DFT results

La2Pd2Ge (space group P4/mbm) / DFT-PBEsol / bulk modulus B: 84 GPa
AlAu₃Sr₂ (space group No. 25) / PET-OMAD-S (machine-learned potential) / bulk modulus B: 53 GPa
CdK₂Cs₂As₂ (space group No. 166) / DFT-PBEsol / bulk modulus B: 14 GPa
Ni₂TiHf₃Si₄ (space group No. 38) / DFT (r2SCAN) / bulk modulus B: 169 GPa
InPt₆Pd₂ (space group No. 44) / SevenNet-0 (machine-learned potential) / bulk modulus B: 210 GPa
BiSnCdSb (space group No. 24) / PET-MAD-S 1.6 (machine-learned potential) / bulk modulus B: 39 GPa
Mo₈Cr₂NbTa (space group No. 12) / DFT-PBEsol / bulk modulus B: 259 GPa
Sn₂Ti₃Zr₃Si (space group No. 189) / PET-MAD-S 1.6 (machine-learned potential) / bulk modulus B: 98 GPa
Zn₂Rh₂Y (space group No. 127) / MACE-MPA-0 (machine-learned potential) / bulk modulus B: 127 GPa
HfMnAs₂ (space group No. 164) / DFT (r2SCAN) / bulk modulus B: 87 GPa
MoVNbSi (space group No. 40) / hybrid DFT (HSE06) / bulk modulus B: 226 GPa
Ga4Al2N3As3 (space group R3) / SevenNet-l3i5 (machine-learned potential) / bulk modulus B: 55 GPa